DFT results

1. rhombohedral TiHfPb₂O₆ (R3m), +1.5% biaxial strain in the (11-20) plane: GGA-PBEsol electron effective mass m* 1.04 m_0
2. monoclinic Zr₃HfS₈ (Pm): GGA-PBE electron effective mass m* 0.37 m_0
3. trigonal YLaO₃ (P3̄m1), -1.6% biaxial strain in the (0001) plane: r2SCAN+D3(BJ) (remark: doubtful) electron effective mass m* 1.09 m_0
4. GeS, sheet, +1.2% biaxial strain in its plane: GGA-PBE electron effective mass m* 0.37 m_0
5. K2SeBr6 (Fm-3m): GGA-PBEsol electron effective mass m* 0.31 m_0
6. monoclinic SnGe₂Si₃N₈ (Pm): optB88-vdW electron effective mass m* 0.37 m_0
7. rhombohedral ZnMg₆S₇ (R3̄m), -1% uniaxial strain along [0001]: GGA-PBEsol (remark: doubtful: the result may have an error that comes from the set-up or the analysis) electron effective mass m* 0.40 m_0
8. ScAl3O6 (Cm), +3.6% biaxial strain in the (100) plane, other dimensions held: r²SCAN electron effective mass m* 1.03 m_0
9. half-Heusler NiHfSi: GGA-PBE electron effective mass m* 0.65 m_0
10. monoclinic MnNaO₂ (P2/c), -2.4% biaxial strain in the (010) plane: GGA-PBEsol (remark: doubtful) electron effective mass m* 1.89 m_0
11. rhombohedral AlGa₃InAs₅ (R3m): r2SCAN+rVV10 electron effective mass m* 0.04 m_0
12. LaLuAl2O6 (I-42m), +1.2% uniaxial strain along [001]: GGA-PBEsol electron effective mass m* 0.72 m_0